Computed values

[PET-OMAD-S (machine-learned potential)] Mg5CdZn4Sn2 [I4/mmm] (remark: doubtful: the cell and its end members may not have kept one structure): energy of mixing from Mg3Zn2Sn and Cd3Zn2Sn in the P4/mmm structure = -7.157 meV/atom